low-density amorphous InGaZnO4 (4.75 g/cm³), O atom (bonded to 2 Ga and 1 Zn; 2.82 Å from the defect) at interstitial H (charge +1; as a hydroxyl; nearest metals Ga at 2.4 Å, Zn at 2.5 Å, Zn at 2.7 Å, Zn at 2.7 Å and Zn at 3.2 Å) by LAK on r²SCAN geometries (remark: such values missed their lab check; a learned potential made the glass) -> oxygen-17 quadrupolar coupling C_Q 4.68 MHz